Simulation summary

GGA-PBE run on ZrCoH3 [Cmcm], -1.5% biaxial strain in the (001) plane finished: net magnetic moment = 0.14 μB per atom
LAK run on HfZr2CrN4 [P4mm, #99] (remark: not the ground state) finished: net magnetic moment = 0.39 μB per atom
GGA-PBEsol run on Be3MnAu3Ag [R3, #146] finished: net magnetic moment = 0.00 μB per atom
r²SCAN run on B2 PtMn (remark: not the ground state) finished: net magnetic moment = 2.33 μB per atom